| Crystal | Symmetry | System | Functional | Remark | Density of electronic states g(E) within roughly 0.2 eV on either side of the Fermi level [states/eV per atom] |
|---|---|---|---|---|---|
| Ag2NiAu | P4/mmm | at 6 GPa | DFT-r2SCAN | doubtful: the average over energy may be far from the value at the Fermi level itself, and can even change the other way | 0.553 |
| PtCu3Al6 | P3m1 | +2.4% biaxial strain in the (0001) plane | PBEsol+SOC | - | 0.277 |